1. AsSbSTe2 (Cm): vdW-DF-C09 density of states N(E) averaged over approximately EF ± 0.2 eV 0.122 states/eV per atom
2. MoFe2Pt3 (P4/mmm): PBEsol+DMFT maximum long-time d-shell magnetic moment in the paramagnetic phase 2.558 Bohr magnetons, max. d-shell μ_inst 2.790 Bohr magnetons
3. UCo2 (Fd-3m): optPBE-vdW magnetic moment 0.22 Bohr magnetons per atom
4. ordered BeGeP1.5Sb0.5 (C2): PET-MAD-S 1.6 (machine-learned potential) (remark: without LO-TO splitting) top zone-centre optical mode 577 cm-1
5. Zr4AuHgC2 (P-6m2): DFT (PBEsol) density of states N(E) averaged over approximately EF ± 0.2 eV 0.618 states/eV per atom
6. NaZr3O6 (Cm): SevenNet-l3i5 (machine-learned potential) G_VRH 37.20 GPa, Hill-averaged Young's modulus 102.7 GPa, Poisson's ratio (Voigt–Reuss–Hill average) 0.380, speed of sound (longitudinal, polycrystalline) 6.300 km/s, S-wave velocity of the polycrystalline material 2.768 km/s, θD from elastic constants 391.4 K
7. Ba2Pd2SeS3 (C2): MACE-MPA-0+D3(BJ) (machine-learned potential) S-wave velocity of the polycrystalline material 1.790 km/s, θD from elastic constants 203.4 K
8. Mn5Ir4 (I4/mmm), at 6 GPa: vdW-DF-cx (remark: not the ground state) computed bandgap energy 0.00 eV
9. La2Au4AgSn3 (P-4m2): DFT (r2SCAN) density of states N(E) averaged over approximately EF ± 0.2 eV 0.475 states/eV per atom
10. FeNiMn2O6 (R3), on the lattice of FeNiTi2O6: SCAN (remark: doubtful: so small a gap may close between the k-points) computed bandgap energy 0.06 eV
11. B2 CoGa (Pm-3m): AM05 density of states N(E) averaged over approximately EF ± 0.2 eV 0.699 states/eV per atom, mean Fermi speed 2.681 10⁵ m/s
12. Cs2PoI6 (Fm-3m): DFT (r2SCAN) mean high-frequency relative permittivity 4.491, n∞ (orientational average) 2.119, refractive index difference ne − no 0.000